Simulation summary

Mo adatom on the terminating Si layer of the C11b MoSi₂(101) slab, most stable termination, unreconstructed
functional: r²SCAN
remark: not checked against measurements; a lower path may exist; this ideal face wouldn't be stable in equilibrium
Vineyard frequency prefactor, [010] crossing hop: 16 THz
TS imaginary frequency, magnitude, across [010]: 2.3 THz